DFT results

formula, space group, case, lab value, method, remark, result
SrNbNiAs2, #119, -, -, DFT (r2SCAN), without LO-TO splitting, highest zone-center phonon frequency 280 cm⁻¹
Sn2GeSi7, R3m, -, -, GFN1-xTB (tight binding), -, volume 24.0 Å³ per atom
Ca2Co2BSi, #71, -3% biaxial strain in the (100) plane, -, HISS, -, volume 16.7 Å³ per atom
YAlO3, #155, -, -, DD-PBE0, -, calculated band gap 6.84 eV
ScAgCuCd, #216, -, -, DFT (PBEsol), -, density of states within about 0.2 eV of the Fermi level 0.614 states/eV per atom; mean Fermi velocity 5.135 10⁵ m/s; shear modulus (Hill average) 32.60 GPa; Young's modulus (Hill average) 88.36 GPa; elastic constant C11 118.6 GPa; elastic constant C12 93.31 GPa
tetragonal GeO2, -, +2% uniaxial strain along [001], "unstrained GeO2 (crystalline, 6-coordinated Ge, P42/mnm): refractive index = 2.016 (at 589 nm, mean over crystal directions if anisotropic)", G0W0+BSE, -, refractive index at 589 nm with excitons 1.951
CsBrI2, #166, -, -, OFR2, -, volume 42.9 Å³ per atom
Pd6CuAu2Zn3, #65, at 20 GPa, -, DFT (PBEsol), -, lowest optical phonon at the zone centre (negative if imaginary) 92.94 cm⁻¹
Cu3Te, #221, -, -, HISS+SOC, -, volume 15.4 Å³ per atom
NaGaO2, #122, -1% biaxial strain in the (100) plane, -, DFT (PBEsol), -, calculated smallest direct gap 2.786 eV
S, #154, -, -, DFT-LDA, doubtful: it relaxed to a cell whose proportions differ from the given one's by over 8%, calculated smallest direct gap 1.631 eV
ZrTiV2S8, #12, -, -, r²SCAN+D3(BJ), -, density 3.606 g/cm³; mean distance to the nearest neighbour 2.403 Å; lattice constant a 11.42 Å; lattice constant b 6.799 Å; lattice constant c 8.196 Å; β of the conventional cell 134.0 °
Ag2ZnSiS4, #82, -, -, HISS, -, lowest optical phonon at the zone centre (negative if imaginary) 41.95 cm⁻¹
TaCoRh, #12, -, -, DFT (PBEsol), -, volume 13.6 Å³ per atom
Be3Zn3Se5Te, #156, -, -, DFT (PBEsol), -, lowest optical phonon at the zone centre (negative if imaginary) 31.86 cm⁻¹
Ga2AlP3, #119, at 6 GPa, -, DFT (r2SCAN), without LO-TO splitting, highest zone-center phonon frequency 484 cm⁻¹
Ti2AgGa, #225, on the lattice of Sc2AgGa, -, DFT (r2SCAN), -, mean distance to the nearest neighbour 2.932 Å; mean distance from the Ti site to its 8 nearest neighbours 2.932 Å
BaAs3, #12, "+1.6% biaxial strain in the (001) plane, other dimensions held", -, PET-OMAD-S (machine-learned potential), -, lowest optical phonon at the zone centre (negative if imaginary) 42.28 cm⁻¹
cubic perovskite CaNbO3, -, -, -, hybrid DFT (HSE06), -, formation energy -2.77 eV per atom
Mg2Zn2Se3S, #7, -, -, DFT (PBEsol), -, mean electronic relative permittivity 5.626; long-wavelength refractive index (mean over directions) 2.372
Zr2CdN, Cmcm, -, -, hybrid DFT (HSE06), -, lowest optical phonon at the zone centre (negative if imaginary) 61.09 cm⁻¹
Rb2HgGeSe4, #121, -1.5% biaxial strain in the (100) plane, -, rSCAN, -, "energy relative to the unstrained cell 2.770 meV/atom; mean in-plane stress, positive in tension -0.902 GPa"
Zn2SiO4, I-42d, -, -, DFT (PBEsol), -, lowest optical phonon at the zone centre (negative if imaginary) 101.9 cm⁻¹; mean lattice thermal conductivity at 300 K 9.659 W/(m K); lattice thermal conductivity across the c axis at 300 K 9.392 W/(m K); lattice thermal conductivity along the c axis at 300 K 10.19 W/(m K); mean lattice thermal conductivity at 300 K with a single isotope of each element 9.887 W/(m K)
cyclohexaselenium (Se), -, at 4 GPa, -, DFT-LDA, -, lowest optical phonon at the zone centre (negative if imaginary) 107.2 cm⁻¹